Simulation summary

Compound  Space group  Case  Method  Result
2H-MoSe2  P63/mmc  Cu on Mo's site  r2SCAN+rVV10  distance from the Cu atom to its nearest neighbour, Se (charge +1) 2.36 Å; displacement of the Cu atom from the lattice site (charge +1) 0.52 Å; distance from the Cu atom to its nearest neighbour, Se (charge 0) 2.34 Å; displacement of the Cu atom from the lattice site (charge 0) 0.52 Å; distance from the Cu atom to its nearest neighbour, Se (charge -2) 2.39 Å; displacement of the Cu atom from the lattice site (charge -2) 0.55 Å
MgZnSe2  P-4m2  interstitial Cu, an ordered alloy  DD-RSH-CAM  distance from the Cu atom to its nearest neighbour, Se (charge +2) 2.42 Å; distance from the Cu atom to its nearest neighbour, Se (charge +1) 2.48 Å; distance from the Cu atom to its nearest neighbour, Se (charge -1) 2.36 Å